First-principles data

- aqueous Ge(OH)-OGeOH + HF$_2$⁻ reaction (Ge–O cleavage, GeO cluster model), 3 additional explicit H₂O, etchant at 1 mol L⁻¹, associative reaction path: PBE0-D3(BJ)/SMD//B3LYP-D4 (remark: this method missed its lab check; the change with temperature is unreliable) log10 of the Eyring rate per bond in s⁻¹ (80 °C, 1 mol/L of etchant) 4.8
- 3C-SiC (space group F-43m), Ru on Si's site, 3C polytype, charge +1, spin 1/2, about D2d symmetry, nucleus: C with 4 Si at 1.88 to 1.89 Å, 4.75 Å from the atom with the most spin, mean of 4 alike: r2SCAN on HSE06 geometries (remark: in a test radical the isotropic part was over 25% off the all-electron value) isotropic ¹³C hyperfine coupling a 4.25 MHz, axial ¹³C hyperfine coupling b (A∥ = a + 2b) 1.01 MHz
- AlN, interstitial H paired with a Ti dopant on an Al site ($\mathrm{H_{i}}$–$\mathrm{Ti_{Al}}$), net magnetization 0 μB (q = +2), 1 μB (q = +1), metastable geometry for q = +2: DFT-HSE06 (remark: one charge is never the lowest (negative U); the pair isn't bound at some charges) mass-weighted displacement ΔQ between the charge states (+2/+1) 1.23 amu^½ Å, largest displacement of an atom between the charge states (+2/+1) 0.11 Å
- gaseous ScCl3(NCMe), name: (acetonitrile)trichloroscandium: G0W0@ωB97X-D3(BJ)//ωB97X-D3(BJ) (remark: not checked against measurements) binding energy of occupied level 13 (counted from the highest, with levels of like energy grouped) 39.6 eV
- a-HfO$_2$ between two TiN(001) contacts, O atom (bonded to 3 Hf at 1.99 to 2.19 Å; 2.2 Å from the defect's centre; 3.6 Å into the amorphous HfO2 from the electrode's outer plane) at interstitial F (1.7 Å into the amorphous HfO2 from the electrode's outer plane) in a stack: PBEsol ΔSCF on r2SCAN geometries (remark: atoms' shifts narrowly missed their lab check; one small model of the interface; the stack has a lower, rebuilt form; includes a wider rearrangement of the stack; atoms move off their sites; the shift's zero is unsure by a few tenths of an eV) core-level O 1s binding-energy shift (relative to the mean line 3 to 5.5 Å from the metal in the amorphous HfO2 without the defect) -0.40 eV, initial-state part of the O 1s shift (relative to the mean line 3 to 5.5 Å from the metal in the amorphous HfO2 without the defect) -0.54 eV, final-state (screening) part of the O 1s shift (relative to the mean line 3 to 5.5 Å from the metal in the amorphous HfO2 without the defect) 0.14 eV
- 2×2 Si(111) (adatoms plus rest atoms), clean, etch step SF6(g) → 2 F (each on 1 Si) + SF4 (near the surface, with no covalent bond to it), with the surface's Si-Si parted (SF6 breaking its S-F bond), 1.54 nm² supercell: r2SCAN+rVV10 (remark: not checked against measurements) activation barrier (from the adsorbed state) 0.64 eV, transition-state energy (relative to the separated reactants) 0.37 eV, reverse barrier 4.68 eV, overall barrier (largest rise from any state to a later one) 0.64 eV
- HfZrO4 (space group Pc), La on Hf's site next to Ta on Hf's site, polar orthorhombic phase, Hf and Zr in alternate (001) planes, charge +1, spin 1/2, about C1 symmetry, nucleus: O with 2 Hf at 2.03 to 2.15 Å and 1 Zr at 2.16 Å, 4.55 Å from the atom with the most spin: PBEsol on HSE06 geometries (remark: a lower, rearranged state exists) isotropic ¹⁷O hyperfine coupling a -2.78 MHz, axial ¹⁷O hyperfine coupling b (A∥ = a + 2b) -7.02 MHz, quadrupole coupling eQVzz/h of ¹⁷O 1.05 MHz, net spin on the atom (in its Voronoi cell) 0.045 electrons
- amorphous ternary oxide containing indium and zinc in a mole ratio of 5 to 1, O atom (bonded to 4 In; 3.97 Å from the defect) at an O vacancy (charge +2; the missing O was bonded to 4 In; nearest metals In at 2.2 Å, In at 2.2 Å, In at 2.4 Å, In at 2.4 Å and In at 3.0 Å): LAK on r2SCAN geometries (remark: such values missed their lab check; a learned potential made the glass; the sign means little, as η is near 1) quadrupole coupling C_Q of ¹⁷O 1.90 MHz